First-principles data

r2SCAN+DMFT at 600 K with a fixed double counting, paramagnetic predicts that MgCoPt2 (P4/mmm) (double counting: fixed, bands: r2scan, kelvin: 600) has a DMFT gap in the paramagnetic phase of 0.0 eV, a largest screened local moment along one axis from paramagnetic DMFT of 1.22 Bohr magnetons and a largest DMFT instantaneous local moment m_inst along the spin quantisation axis of 1.73 Bohr magnetons.